{"compound": "reaction Mo((CH3)3CNH)((CH3)3CN)(NH)* + H* → Mo((CH3)3CN)(NH)* + (CH3)3CNH2* on Mo/N-terminated β-Mo2N(001)", "method": "rev-vdW-DF2", "remark": "this method puts whole depositions too far uphill; the program warned about an electronic state", "reaction energy (each species adsorbed separately) [eV]": 0.22}
{"compound": "CH3CH2CHC* → CH3CHCHC* + H* on Al/Ni-terminated NiAl(110)", "method": "r2SCAN+rVV10//rev-vdW-DF2", "remark": "not checked against measurements", "reaction energy (each species adsorbed separately) [eV]": 0.22}
{"compound": "reaction Ti(N(CH3)2)Cp(NH)* → Ti(N(CH3)2)(Cp)* + NH* on N/Ti-terminated TiN(100)", "method": "RPBE//rev-vdW-DF2", "remark": "this method puts whole depositions too far uphill", "reaction energy (each species adsorbed separately) [eV]": 1.72}
{"compound": "reaction Ti(C6H6)* → Ti(cyclo[CCHCHCHCHCH])* + H* on Si-terminated TiSi(210) (axes b < c < a)", "method": "rev-vdW-DF2", "remark": "this method puts whole depositions too far uphill", "reaction energy (each species adsorbed separately) [eV]": -0.08}
{"compound": "the reaction Ru(EtCp)(dmpd)* + O* → Ru(dmpd)* + cyclo[C(CH2CH3)(O)CHCHCHCH]* on Ru(0001)", "system": "dmpd: 2,4-dimethylpentadienyl", "method": "rev-vdW-DF2", "remark": "this method puts whole depositions too far uphill; an adsorbed state has a lower form, perhaps behind a barrier", "reaction energy (each species adsorbed separately) [eV]": -1.01}
{"compound": "AlH2* → AlH* + H* on Al/Ir-terminated IrAl(110)", "method": "RPBE//rev-vdW-DF2", "remark": "this method puts whole depositions too far uphill; a bond is so stretched that an adsorbate may be little more than its pieces", "reaction energy (each species adsorbed separately) [eV]": -0.06}
{"compound": "the reaction H2* → 2 H* on Al-terminated RuAl(100) precovered with 1.9 tmm per nm²", "system": "1.07 nm² cell, tmm: trimethylenemethane", "method": "rev-vdW-DF2", "remark": "not checked against measurements", "reaction energy (each species adsorbed separately) [eV]": -0.29}
{"compound": "OH-terminated amorphous Al2O3 (7.2 OH nm⁻²)", "system": "reaction O-H* + MoCl5 → O-MoCl4* + HCl at a full inhibitor layer of methanethiol (bound by MeSH + OH* → CH3S* + H2O; 4.5 per nm²), less one molecule per cell,, 1.11 nm² cell", "method": "HSE06-D3(BJ)//r2SCAN+rVV10", "remark": "not checked against measurements; one patch of a glass that a learned potential made; the slab has a lower form", "reaction energy (from the separated reactants to the separated products) [eV]": -0.67}
{"compound": "the reaction H2O* + O* → 2 OH* on Pt(111)", "method": "rev-vdW-DF2", "remark": "not checked against measurements", "reaction energy (each species adsorbed separately) [eV]": 0.62}
{"compound": "amorphous MoO3 with 4.1 × 10¹⁴ OH/cm² (model of Mo native oxide)", "system": "reaction O-H* + HfCl4 → O-HfCl3* + HCl at a full inhibitor layer of acetic acid (bound by AcOH + OH* → C2H3O2* + H2O; 4.1 per nm²), less one molecule per cell,, 1.46 nm² cell", "method": "optB88-vdW//r2SCAN+rVV10", "remark": "not checked against measurements; a structure isn't fully relaxed; one patch of a glass that a learned potential made; the reference layer relaxed to a lower form", "reaction energy (from the separated reactants to the separated products) [eV]": -0.78}
{"compound": "dissociation step *CCCCC → *CCCC + *C on the Si-terminated (10-12) facet of NbSi2", "method": "optB88-vdW//rev-vdW-DF2", "remark": "not checked against measurements", "reaction energy (each species adsorbed separately) [eV]": -0.50}
{"compound": "hydrogen-terminated silicon (110) with one Si-H bond per top-layer atom", "system": "etch step (*Si)(*SiH)2SiH + Cl2(g) → (*Si)(*SiH)2SiCl + HCl(g) (Cl2 replacing H), 1.25 nm² cell", "method": "HSE06-D3(BJ)//r2SCAN+rVV10", "remark": "not checked against measurements", "reaction energy (from the separated reactants to the separated products) [eV]": -2.76}
{"compound": "the reaction Si2* → 2 Si* on Ni-terminated δ-Ni2Si(100) (axes b < a < c)", "method": "optB88-vdW//rev-vdW-DF2", "remark": "not checked against measurements; the surface itself rearranges", "reaction energy (each species adsorbed separately) [eV]": 0.01}
{"compound": "elementary step CH3OH* + F* ⟶ CH3O* + HF* on F-precovered Mo(110) at 10.7 F per nm²", "system": "1.12 nm² cell", "method": "rev-vdW-DF2", "remark": "not checked against measurements; the layer rearranges into a lower form than its reference; the layer rearranges into a higher form than its reference, and a lower one may exist; an adsorbed state may be short-lived; the layer has a lower arrangement that the search missed", "reaction energy (each species adsorbed separately) [eV]": -0.08}
{"compound": "methylated amorphous SiO2 (a model of SiOCH), with 2.8 Si-CH3 and 1.4 OH per nm², carrying the product of C-H* + RuO4 → C-(RuO4·H)*", "system": "reaction RuO2(OH)(μ-O)* + H2 → (RuO2(OH)(μ-O)·H2)* (with its H-H bond parted), 1.45 nm² cell", "method": "optB88-vdW//r2SCAN+rVV10", "remark": "not checked against measurements; one patch of a glass that a learned potential made; the slab may have a lower form", "reaction energy (from the separated reactants to the adsorbed products, with the surface annealed) [eV]": -1.29}
{"compound": "C2H4* → CH2CH* + H* on the Si-terminated C54-TiSi2(111) surface", "method": "RPBE//rev-vdW-DF2", "remark": "not checked against measurements", "reaction energy (each species adsorbed separately) [eV]": 0.08}